{"formula": "CuLaGe₂", "sg": "Cmcm", "case": "elements: Cu and Ge", "xc": "r2SCAN meta-GGA", "formation energy E_f of the most favorable Cu–Ge swap defect [eV]": 0.69}